{"formula": "Al5CuNi2", "sg": "R3m", "case": "neutral Al on the Ni site (6-fold site), 32 atoms per supercell", "xc": "r2SCAN", "mean outward shift of the defect site's first shell of neighbours [Å]": 0.127, "largest shift of a host atom [Å]": 0.149}
{"formula": "CuGePS", "sg": "R3m", "case": "(11-20) facet, 7.5 Å thick layer", "xc": "SOGGA", "remark": "doubtful: it includes the strain energy of another functional's geometry", "surface energy [J/m²]": 0.70}
{"formula": "AlGaMgS2Se2", "sg": "C2", "xc": "PBEsol", "volume [Å³ per atom]": 23.2}
{"formula": "tetragonal SrHfO3", "sg": "I4/mcm", "case": "Re substituting for Hf, 1 in 8", "xc": "PBEsol", "net spin moment of the cell [μB]": 3}
{"formula": "AgLa2Sr", "sg": "P4mm", "case": "(1 1 0) facet, 5.3 Å thick layer", "xc": "r2SCAN+D3(BJ)-ATM+SOC", "surface energy [J/m²]": 0.68}
{"formula": "AlAs2Ga3Sb2", "sg": "C2", "case": "neutral Al on the Sb site, 48 atoms per supercell, pure elements as reference", "xc": "PBEsol", "remark": "doubtful: it includes the strain energy of another functional's geometry", "defect formation energy [eV]": 1.79}
{"formula": "Cl6SnZr", "sg": "R-3", "xc": "HSE06", "lattice constant a [Å]": 6.657, "lattice constant c [Å]": 18.24}
{"formula": "In8SSe4Te3", "sg": "Pm", "case": "substitutional As impurity at the Te site (site 1 of 3), 1 in every 6 substituted", "xc": "HSE06+D3(BJ)", "calculated widest gap near the Fermi level [eV]": 0.726, "calculated gap between filled and empty levels [eV]": 0.000}
{"formula": "Pb4Th5", "sg": "P6_3/mcm", "case": "substitutional Bi impurity at the Pb site (8-fold site), 1 in every 16 substituted", "xc": "SCAN+rVV10", "remark": "doubtful: it includes the strain energy of another functional's geometry", "substitution energy [eV]": -0.36}
{"formula": "Se5Sn4Sr", "sg": "C2/m", "case": "substitutional Sb impurity at the Se site (site 2 of 3), 1 in every 15 substituted", "xc": "r2SCAN", "remark": "doubtful: the cells may differ in a second way, such as a distortion that only some of them made, so their differences needn't come from the stated change", "calculated widest gap near the Fermi level [eV]": 0.398}
{"formula": "CaCl6CsMn", "sg": "C2", "case": "(1 0 0) facet, 6.9 Å thick layer", "xc": "HSE06", "mean distance to the nearest neighbour [Å]": 2.462, "distance between the film's outermost nuclei [Å]": 6.504, "shortest distance between two atoms [Å]": 2.215}
{"formula": "AgPd8Zn2", "sg": "C2/m", "case": "neutral vacant Pd site (site 2 of 4), 33 atoms per supercell, pure elements as reference", "xc": "r2SCAN", "defect formation energy [eV]": 1.13}